[PET-MAD-S 1.6 (machine-learned potential)] trigonal Ga2AlCu3Te6 [P31m]: V/N = 27.6 Å3/atom
[GGA-PBEsol] tetragonal AuCuK2C4 [P4/mmm]: elastic tensor component C33 = 408.3 GPa, elastic tensor component C44 = 1.90 GPa, ν (Hill average) = 0.289
[MACE-MPA-0 (machine-learned potential)] rhombohedral HfAl2MgO6 [R3]: V/N = 10.0 Å3/atom
[GGA-PBEsol] rhombohedral AlGa4AsN6 [R3] (remark: without LO-TO splitting): ω_max(Γ) = 741 cm^-1
[r²SCAN] URhSn5 [P4/mmm]: density of states within about 0.2 eV of the Fermi energy = 0.822 states/eV per atom, spin polarisation in the vicinity of the Fermi level = 30.85 %, maximum local spin moment = 2.548 Bohr magnetons
[r²SCAN] orthorhombic ZrLi3NaSe2S2 [Cmm2]: formation enthalpy = -1.48 eV per atom
[HSE06+D3] C5H9I4Hg2NO2 [P1]: calculated E_gap = 3.58 eV
[DFT-LDA] Ti5Ge2Si3 [P2/m], at 3 GPa (remark: doubtful): density of states within about 0.2 eV of the Fermi energy = 0.563 states/eV per atom